First-principles data

At the r2SCAN+U+rVV10 level, monoclinic magnesium vanadium chloride Mg2VCl6 in No. 12 shows a density of 2.62 g/cm³ and a decomposition energy ΔE_d (compound minus competing phases) of 0 meV/atom.

At the r²SCAN level, triclinic sodium cobalt oxide Na3CoO3 in No. 2 shows a density of 3.08 g/cm³, a decomposition energy ΔE_d (compound minus competing phases) of -9 meV/atom and a cohesive energy of 3.85 eV per atom.

According to r2SCAN+rVV10, Ag3CuCl4 in Pmn21 has a density of 4.89 g/cm³, a decomposition energy ΔE_d (compound minus competing phases) of 58 meV/atom and a cohesive energy of 2.97 eV per atom.

According to vdW-DF-cx, Zr2Zn in I4/mmm has a density of 6.94 g/cm³, a decomposition energy ΔE_d (compound minus competing phases) of 21 meV/atom and a total density of states (TDOS) at E_F of 1.16 per eV per atom.

According to r2SCAN+rVV10, tetragonal calcium cadmium zinc selenide CaCdZn2Se4 in No. 121 has a density of 4.67 g/cm³, a decomposition energy ΔE_d (compound minus competing phases) of 140 meV/atom and a cohesive energy of 3.25 eV per atom.

According to r2SCAN+rVV10, RuAsP in P2/m has a density of 7.34 g/cm³, a decomposition energy ΔE_d (compound minus competing phases) of 40 meV/atom and a cohesive energy of 4.98 eV per atom. In the lab, RuAsP (loellingite, Pnnm) shows a density of 7.41 g/cm³ (298 K).

At the r2SCAN+D4 level, orthorhombic GeAs2 in No. 55 shows a density of 5.09 g/cm³ and a decomposition energy ΔE_d (compound minus competing phases) of -23 meV/atom.

According to r2SCAN+D4, Pt3Se4 in C2/m has a density of 10.34 g/cm³, a decomposition energy ΔE_d (compound minus competing phases) of 220 meV/atom and a total density of states (TDOS) at E_F of 0.13 per eV per atom.

According to r²SCAN, orthorhombic CaMn2Al10 intermetallic in No. 69 has a density of 3.25 g/cm³, a decomposition energy ΔE_d (compound minus competing phases) of 42 meV/atom, a cohesive energy of 3.60 eV per atom and a total density of states (TDOS) at E_F of 0.39 per eV per atom.

At the r2SCAN+rVV10 level, ZrW2O8 in C2/m shows a density of 6.20 g/cm³, a decomposition energy ΔE_d (compound minus competing phases) of 65 meV/atom and a cohesive energy of 6.79 eV per atom. Measurements on ZrW2O8 (P213) find a density of 5.072 g/cm³.

According to r²SCAN, trigonal zinc tantalum oxide Zn4Ta2O9 in No. 165 has a density of 7.77 g/cm³, a decomposition energy ΔE_d (compound minus competing phases) of 31 meV/atom and a cohesive energy of 5.46 eV per atom.

According to r²SCAN, MgRuSn4 in I4/mcm has a density of 7.66 g/cm³, a decomposition energy ΔE_d (compound minus competing phases) of -21 meV/atom, a cohesive energy of 3.65 eV per atom and a total density of states (TDOS) at E_F of 0.22 per eV per atom.

According to r2SCAN+rVV10, trigonal Ba2TeI2 in No. 164 has a density of 4.61 g/cm³, a decomposition energy ΔE_d (compound minus competing phases) of 61 meV/atom and a cohesive energy of 4.01 eV per atom.

According to r²SCAN, LaSnO in P4/nmm has a density of 6.42 g/cm³, a decomposition energy ΔE_d (compound minus competing phases) of -61 meV/atom and a total density of states (TDOS) at E_F of 0.21 per eV per atom.

According to r2SCAN+D4, orthorhombic Ag13Cd3 intermetallic in No. 38 has a density of 10.30 g/cm³, a decomposition energy ΔE_d (compound minus competing phases) of 6 meV/atom and a total density of states (TDOS) at E_F of 0.28 per eV per atom.

According to r²SCAN, monoclinic strontium gallium iridium oxide Sr2GaIrO6 in No. 12 has a density of 7.41 g/cm³, a decomposition energy ΔE_d (compound minus competing phases) of 18 meV/atom, a cohesive energy of 5.18 eV per atom and a total density of states (TDOS) at E_F of 0.35 per eV per atom.

According to r²SCAN, orthorhombic scandium cadmium nitride Sc2CdN in No. 63 has a density of 5.44 g/cm³, a decomposition energy ΔE_d (compound minus competing phases) of 51 meV/atom, a cohesive energy of 4.69 eV per atom and a total density of states (TDOS) at E_F of 0.50 per eV per atom.

At the r2SCAN+rVV10 level, RbYAs4O12 in C2/c shows a density of 4.36 g/cm³, a decomposition energy ΔE_d (compound minus competing phases) of 41 meV/atom and a cohesive energy of 4.71 eV per atom.

According to r²SCAN, monoclinic strontium oxide SrO2 in No. 11 (spin-paired calculation) has a density of 4.60 g/cm³ and a cohesive energy of 4.58 eV per atom. Experimentally, SrO2 (tetragonal, I4/mmm) has a density of 4.78 g/cm³ (298 K).

According to r2SCAN+U, monoclinic cesium iron molybdenum oxide Cs4FeMo3O12 in No. 9 has a density of 4.24 g/cm³ and a decomposition energy ΔE_d (compound minus competing phases) of 7 meV/atom.

According to r²SCAN, monoclinic scandium chromium vanadium selenide ScCrVSe4 in No. 8 has a density of 5.25 g/cm³, a decomposition energy ΔE_d (compound minus competing phases) of 30 meV/atom and a cohesive energy of 4.47 eV per atom.

According to r²SCAN, monoclinic thulium nickel silicide Tm3NiSi3 in No. 12 has a density of 8.24 g/cm³, a decomposition energy ΔE_d (compound minus competing phases) of 6 meV/atom and a total density of states (TDOS) at E_F of 0.51 per eV per atom.

At the r²SCAN level, pyrochlore Nb2Hg2O7 shows a density of 8.06 g/cm³, a decomposition energy ΔE_d (compound minus competing phases) of -11 meV/atom and a cohesive energy of 5.06 eV per atom.

At the r2SCAN+rVV10 level, orthorhombic magnesium zinc telluride Mg2ZnTe3 in No. 36 shows a density of 4.35 g/cm³, a decomposition energy ΔE_d (compound minus competing phases) of 13 meV/atom and a cohesive energy of 2.97 eV per atom.

According to r²SCAN, pyrochlore Sn2Dy2O7 has a density of 8.00 g/cm³ and a decomposition energy ΔE_d (compound minus competing phases) of -71 meV/atom.

At the r²SCAN level, BaGe2O5 in Cmce shows a density of 6.13 g/cm³, a decomposition energy ΔE_d (compound minus competing phases) of 29 meV/atom and a cohesive energy of 5.24 eV per atom.

According to rev-vdW-DF2, monoclinic AuAsS in No. 4 has a density of 7.55 g/cm³, a decomposition energy ΔE_d (compound minus competing phases) of 169 meV/atom and a total density of states (TDOS) at E_F of 0.07 per eV per atom.

At the r²SCAN level, orthorhombic niobium tungsten boride NbWB in No. 63 shows a density of 12.34 g/cm³, a decomposition energy ΔE_d (compound minus competing phases) of 19 meV/atom, a cohesive energy of 7.41 eV per atom and a total density of states (TDOS) at E_F of 0.30 per eV per atom.

At the r2SCAN+U level, monoclinic manganese aluminum oxide Mn3Al2O8 in No. 12 shows a density of 4.33 g/cm³ and a decomposition energy ΔE_d (compound minus competing phases) of 121 meV/atom.

At the r²SCAN level, cubic NiRhBe2 intermetallic in No. 225 shows a density of 7.75 g/cm³, a decomposition energy ΔE_d (compound minus competing phases) of -18 meV/atom, a cohesive energy of 5.03 eV per atom and a total density of states (TDOS) at E_F of 0.27 per eV per atom.

According to r²SCAN, Pr2Pt2In in P4/mbm has a density of 10.81 g/cm³, a decomposition energy ΔE_d (compound minus competing phases) of 30 meV/atom and a total density of states (TDOS) at E_F of 0.60 per eV per atom.

At the r²SCAN level, cubic samarium manganese oxide Sm2Mn2O7 in No. 227 shows a density of 6.84 g/cm³ and a decomposition energy ΔE_d (compound minus competing phases) of -20 meV/atom.